MnP-type rhodium monosilicide, single-crystalline, specularity parameter p = 0, average over crystal orientations by RPBE + a Boltzmann size-effect model (remark: not checked against measurements; its bulk resistivity comes from a calculation that missed its lab check) -> 295 K resistivity of a 5 nm-thick film 192 μΩ-cm, 295 K resistivity of a 10 nm-thick film 158 μΩ-cm, 295 K resistivity of a 20 nm-thick film 141 μΩ-cm, 295 K resistivity of a 50 nm-thick film 131 μΩ-cm
the aqueous equilibrium [SnF3(OH)(H2O)2] ⇌ [SnF3(OH)2(H2O)]⁻ + H⁺ by r²SCAN-D4/SMD//B3LYP-D4 with 12 explicit outer waters (remark: the same calculation in ωB97M-V/SMD missed its lab check; the method's mean absolute error on like measurements is 2.6 log units) -> −log₁₀ Ka (T = 25 °C) 3.0
Ba–W pair (neutral atoms, isolated), lowest-energy electronic solution found by scalar-relativistic r²SCAN -> E(HOMO) at a distance of 1.5 Å -4.00 eV, E(HOMO) at a distance of 1.6 Å -3.81 eV, E(HOMO) at a distance of 1.8 Å -3.58 eV, E(HOMO) at a distance of 2 Å -3.23 eV, E(HOMO) at a distance of 2.2 Å -3.29 eV, E(HOMO) at a distance of 2.4 Å -3.01 eV
clean Ru(0001), S atom (bonded to 2 C, and to Ru of the surface) of intact adsorbed thiophene, coverage 0.99 × 10¹⁴ cm⁻² by r²SCAN ΔSCF on r²SCAN+rVV10 geometries (remark: its lab check passed, but had no case like this; at best metastable, as a reacted form is lower) -> sulfur 2p3/2 electron binding energy below the Fermi level after calibration against a single experimental peak 163.39 eV
an isolated pair of neutral As and Te atoms, lowest electronic state found, classical scattering by the repulsive part of the potential, Te striking As at rest, by laboratory energy by scalar-relativistic r²SCAN (remark: not checked against measurements) -> nuclear stopping cross section at 270 eV 615 eV Å², nuclear stopping cross section at 811 eV 1160 eV Å², nuclear stopping cross section at 2703 eV 2160 eV Å², nuclear stopping cross section at 8109 eV 3380 eV Å²
B–Co pair (neutral atoms, isolated), spin-polarized (unrestricted), lowest state found by scalar-relativistic r²SCAN -> net number of unpaired spins at a separation of 0.1 Å 2, net number of unpaired spins at a separation of 0.125 Å 2, net number of unpaired spins at a separation of 0.15 Å 2, net number of unpaired spins at a separation of 0.2 Å 2, net number of unpaired spins at a separation of 0.25 Å 0.00, net number of unpaired spins at a separation of 0.3 Å 0.00
the gas-phase dissociative ionization e⁻ + Mo(NtBu)H2 → Mo(NtBu)H + H⁺ + 2 e⁻ by ωB97M-V//ωB97X-D3(BJ) (remark: not checked against measurements) -> thermodynamic energy threshold E_thr at 0 K 16.30 eV
Al-terminated γ-TiAl(110) with one Al atom replaced by Sn at a depth of 5.5 Å, Miller indices refer to the four-atom cell by rev-vdW-DF2 (remark: this method missed its lab check on pure metals) -> substitution energy E_sub (Sn from solid α-Sn, Al to solid Al) 0.25 eV
an O dangling bond (backed by one Si) with added H near the interface of SiO2 on Si(110), 5.8 Å into the amorphous SiO2 from interface 1 by HISS (remark: one site in one model; a lower structure may be missing; the same calculation in HSE06 missed its lab check) -> ΔE_pass (molecular H2 reference, EF at Si midgap, negative if exothermic) -2.40 eV
amorphous phase of In-Ga-Zn-O with 1:3:2 cation stoichiometry, O atom (neighbours Ga at 1.84 Å (which has 4 O), Ga at 1.85 Å (4 O), Zn at 1.97 Å (4 O)), defect-free quenched configuration #2, spectral broadening 1 eV, measured ZnO peak used as the energy calibration standard by r²SCAN with half a core hole (remark: not checked against measurements; a learned potential made the glass) -> σ_peak (O K-edge absorption, 1st of 2 peaks) 1.47 Mb, O K-edge XAS intensity at the top of peak 2 of 2 (as a cross section) 1.22 Mb
oxygen vacancy near the a-Al2O3/a-InGaZnO4 interface, z = 1.4 Å into a-Al2O3 (z = 0 at interface 2), bonding neighbors: 3 Al by HSE06 (remark: one site in one model; a metastable level; this method missed its lab check) -> (+1/0) charge transition level above the VBM of amorphous InGaZnO4 2.61 eV, energy from the +1/0 transition level up to the amorphous InGaZnO4 CBM 0.01 eV, (+1/0) charge transition level above the VBM of amorphous Al2O3 2.43 eV, energy from the +1/0 transition level up to the amorphous Al2O3 CBM 3.01 eV
initially bare Cu(110), after adsorbing 1.4 N per nm², reaction N(g) → N(surface), 0.72 nm² cell by rev-vdW-DF2//r²SCAN+rVV10 (remark: r2SCAN+rVV10 missed its lab check) -> integral reaction energy at this coverage, averaged from zero coverage -4.24 eV
amorphous phase of In-Ga-Zn-O with 1:1:2 cation stoichiometry, O atom (bonded to 1 In and 3 Zn; 2.74 Å from the defect) at interstitial H (charge +1; as a hydroxyl; nearest metals Zn at 2.5 Å, Zn at 2.6 Å, Zn at 2.6 Å, Zn at 2.9 Å and Zn at 3.0 Å) by LAK on r²SCAN geometries (remark: such values missed their lab check; a learned potential made the glass; includes a lasting rearrangement of the glass) -> nuclear quadrupole coupling constant C_Q of ¹⁷O 1.74 MHz
α-AlF3(01-12) at its sixfold site, ligand transfer F* + AlCl(CH3)2 → Cl* + AlF(CH3)2, which hands Cl to a top Al atom (originally bonded to 6 F), 1.92 nm² cell by r²SCAN+rVV10 -> ΔZPE of activation from the adsorbed state -0.01 eV, change in zero-point energy from the separated reactants to the transition state 0.05 eV, ZPVE correction to the adsorption energy before reaction 0.06 eV, ZPE(separated products) − ZPE(separated reactants) -0.01 eV
the gas-phase reaction Zn(OEt)2 → Zn(OEt) + OEt by a collision-limit estimate on ωB97M(2)//PBE0-D3(BJ) (remark: not checked against measurements) -> log10 of the upper limit to the high-pressure-limit rate constant (s⁻¹) at 200 °C -19.0, log10 of the upper limit to the high-pressure-limit rate constant (s⁻¹) at 300 °C -12.2, log10 of the upper limit to the high-pressure-limit rate constant (s⁻¹) at 400 °C -7.3
the gas-phase reaction Sn(dmp)2 → Sn(dmp) + dmp, dmp: 3-dimethylaminopropyl by CCSD(T)//PBE0-D3(BJ) (remark: not checked against measurements) -> bond dissociation enthalpy at 298 K 268.3 kJ/mol